With rSCAN, we obtain for ZrZnCuIn (space group F4̄3m) an electronic density of states near the Fermi level (within about 0.2 eV) of 0.347 states/eV per atom and a Fermi velocity averaged over the Fermi surface of 5.000 10⁵ m/s.